First-principles data

We ran RPBE on rescaled r²SCAN geometries on a free-standing 0.72 nm thick (0001) film of TaN (P-6m2) (5 atomic layers, both faces Ta-terminated) (remark: functionals differ widely on its moments) and found that its electronic density of states at the Fermi energy, N(EF) is 0.618 states/(eV atom).

When CNH2* on Si-terminated Mo5Si3(110) is calculated with rev-vdW-DF2 (remark: this method missed its lab check), the formation energy relative to CH4(g), NH3(g) and H2(g) is 0.87 eV.

When wurtzite AlN with 16.7% Ca and 8.33% V on the cation sublattice (zero stress, one Al36Ca8V4N48 special quasirandom structure (SQS)) is calculated with r²SCAN+rVV10 (remark: this method missed its lab check), the in-plane optical dielectric constant (perpendicular to c) is 5.17 and the ε∞,∥ is 5.31.

We ran ωB97X-D3(BJ) on gaseous Al(vinyl)3⁺ (doublet, cation of: trivinylaluminium) and found that its Hirshfeld charge of the aluminum atom is 0.68 e, its least positive Hirshfeld charge on one vinyl ligand is -0.02 e, its most positive Hirshfeld charge on one vinyl ligand is 0.17 e, its Hirshfeld atomic spin population of aluminum is 0.06, its lowest Hirshfeld spin population on one vinyl ligand is -0.01 and its highest Hirshfeld spin population on one vinyl ligand is 0.47.